| Crystal | System | Method | Mn–Cl bond length [Å] |
|---|---|---|---|
| aqueous species MnCl₄²⁻ | tetrahedral, sextet | B3LYP-D4/C-PCM with no outer waters | 2.403 |